Calculations on Ba1 Ca1 Pb1(100) surface [P4/nmm, No. 129] (film thickness 10.5 Å) with hybrid DFT (HSE06) yield a calculated smallest valence-to-conduction band gap at the same k-point of 0.436 eV. Calculations on Al2 Ba1 O8 Ti2 [P-3, No. 147] with HSEsol+SOC yield a calculated smallest valence-to-conduction band gap at the same k-point of 6.638 eV. Calculations on Ba1 Ca1 S2(11-20) surface [P6₃/mmc, No. 194] (film thickness 6.2 Å) with r²SCAN+rVV10+SOC yield a calculated smallest valence-to-conduction band gap at the same k-point of 2.245 eV. Calculations on the (11-20) surface of Cd5SSe3Te [R3m] (8.6 Å film) with HSE12s yield a calculated smallest valence-to-conduction band gap at the same k-point of 2.189 eV.